{"compound": "ZnSe", "space_group": "P42/mnm, #136", "system": "-1.5% isotropic strain within the (100) plane", "observed": "unstrained ZnSe (zincblende, F-43m): electron mass = 0.17 m_e (300 K, density-of-states)", "method": "DFT-PBEsol", "electron effective mass m* [m₀]": 0.11}
{"compound": "C2Cl2FNS", "space_group": "P212121, #19", "system": "+2.4% isotropic strain within the (001) plane", "method": "HSEsol", "electron effective mass m* [m₀]": 2.95}
{"compound": "CaMgLa2O5", "space_group": "Immm, #71", "method": "rSCAN", "remark": "doubtful", "electron effective mass m* [m₀]": 1.19}
{"compound": "SrSiO3", "space_group": "Pm-3m, #221", "system": "-1.5% isotropic strain within the (001) plane", "method": "DFT-r2SCAN", "electron effective mass m* [m₀]": 0.34}
{"compound": "Al7P4Sb3", "space_group": "R3, #146", "method": "DFT-PBEsol", "electron effective mass m* [m₀]": 0.31}
{"compound": "BaAlCuS3", "space_group": "Cmcm, #63", "method": "EV93", "electron effective mass m* [m₀]": 0.39}
{"compound": "C9H5N", "space_group": "P-1, #2", "system": "+0.75% isotropic strain within the (001) plane", "method": "r²SCAN+D3(BJ)", "electron effective mass m* [m₀]": 2.04}
{"compound": "CaInAlSe4", "space_group": "I-4, #82", "system": "-1% isotropic strain within the (100) plane", "method": "DFT-PBEsol", "electron effective mass m* [m₀]": 0.25}
{"compound": "C5H8Te3", "space_group": "C2/c, #15", "method": "r²SCAN+rVV10", "electron effective mass m* [m₀]": 0.88}
{"compound": "TiGeO4", "space_group": "I41/amd, #141", "system": "cell parameters taken from ZrGeO4", "method": "DFT-r2SCAN", "electron effective mass m* [m₀]": 2.77}
{"compound": "PbGeBr4", "space_group": "C2/m", "method": "DFT-HSE06", "electron effective mass m* [m₀]": 0.39}
{"compound": "sulvanite (Cu3VS4)", "method": "optB88-vdW", "electron effective mass m* [m₀]": 1.74}
{"compound": "Hf2SnS2Se4", "space_group": "P3m1", "system": "at 2 GPa", "method": "HSE06+D3", "electron effective mass m* [m₀]": 0.42}
{"compound": "TlGeS3", "space_group": "P-31m", "method": "r²SCAN+rVV10", "electron effective mass m* [m₀]": 0.15}
{"compound": "POF", "space_group": "P21, #4", "method": "rVV10", "electron effective mass m* [m₀]": 1.40}
{"compound": "K2Li2MoO4", "space_group": "C2/m, #12", "method": "DFT-HSE06", "remark": "doubtful", "electron effective mass m* [m₀]": 3.81}
{"compound": "GeSe2", "space_group": "I-42d, #122", "system": "+1.6% isotropic strain within the (001) plane", "method": "DFT-r2SCAN", "electron effective mass m* [m₀]": 0.69}
{"compound": "Cs2SnF6", "space_group": "Fm-3m", "method": "TASK", "electron effective mass m* [m₀]": 1.19}
{"compound": "Li4CdN2", "space_group": "C2/m, #12", "method": "DFT-r2SCAN", "remark": "doubtful", "electron effective mass m* [m₀]": 0.61}
{"compound": "Mg4STe3", "space_group": "R3m, #160", "method": "rMS-RPBEl", "electron effective mass m* [m₀]": 0.26}
{"compound": "MgZnMo2O8", "space_group": "P2, #3", "system": "shear strain of +2.25% between the [010] and [001] directions", "method": "mBJ", "remark": "doubtful: the differences between the cells may be largely numerical noise or rounding", "electron effective mass m* [m₀]": 1.92}
{"compound": "C5H5ClIN", "space_group": "P21/m, #11", "system": "-1.5% uniaxial strain parallel to [001]", "method": "rVV10", "remark": "doubtful", "electron effective mass m* [m₀]": 2.19}
{"compound": "SiTe2", "space_group": "P21/c", "method": "TPSS", "electron effective mass m* [m₀]": 0.81}
{"compound": "SeO2Cl2", "space_group": "Fdd2, #43", "system": "at p = 4 GPa", "method": "BLYP+D3(BJ)", "remark": "doubtful: it relaxed to a cell whose proportions differ from the given one's by over 8%", "electron effective mass m* [m₀]": 0.48}